First-principles data

[PET-OMat-S+D3(BJ) (machine-learned potential)] SiHCl3 (P6_3), at 2 GPa: average volume per atom = 21 A^3/atom